Simulation summary

[HSE06+D3] As2 S1 Te2, 2D sheet, two layers, parallel, Te over S: lattice constant a = 3.869 Å, mean distance to the nearest neighbour = 2.734 Å, height between the outermost atoms = 16.02 Å, spacing of the two layers' centres = 9.685 Å
[r²SCAN] Cu1 Rh1 Zr4 (space group Cmmm): lattice constant a = 4.644 Å, lattice constant b = 10.77 Å, lattice constant c = 4.632 Å, density = 7.619 g/cm³, mean distance to the nearest neighbour = 2.847 Å, mean distance from Cu to its 8 nearest neighbours = 2.849 Å
[r²SCAN] Ba1 Cu1 Sb1 (space group P63/mmc): lattice constant a = 4.601 Å, lattice constant c = 9.576 Å, density = 6.104 g/cm³, mean distance to the nearest neighbour = 2.963 Å, mean distance from Cu to its 3 nearest neighbours = 2.656 Å [lab value: a = 4.614, c = 9.412 Å (BeZrSi type)]
[r²SCAN] Rh1 Ta1 (space group Pmma): lattice constant a = 4.599 Å, lattice constant b = 2.818 Å, lattice constant c = 4.852 Å, density = 14.99 g/cm³, mean distance to the nearest neighbour = 2.743 Å, mean distance from Rh to its 12 nearest neighbours = 2.813 Å
[r2SCAN+rVV10] Mo1 S2 Se2 Ti1 (space group P3m1): lattice constant a = 3.318 Å, lattice constant c = 12.58 Å, density = 5.064 g/cm³, mean distance to the nearest neighbour = 2.459 Å, mean distance from Se to its 3 nearest neighbours = 2.545 Å
[r²SCAN] Zr2TaSb (space group P4/mmm): lattice constant a = 3.651 Å, lattice constant c = 6.319 Å, density = 9.563 g/cm³, mean distance to the nearest neighbour = 3.025 Å, mean distance from Sb to its 10 nearest neighbours = 3.056 Å
[HSE06] Ba3 S1 Se2 (space group P-3m1): lattice constant a = 4.633 Å, lattice constant c = 11.36 Å, density = 4.735 g/cm³, mean distance to the nearest neighbour = 3.265 Å, mean distance from Se to its 6 nearest neighbours = 3.300 Å
[r²SCAN] ordered Ga0.5Al0.5O (space group R-3m): lattice constant a = 2.800 Å, lattice constant c = 18.20 Å, density = 5.186 g/cm³, mean distance to the nearest neighbour = 1.931 Å, mean distance from Al to its 6 nearest neighbours = 1.890 Å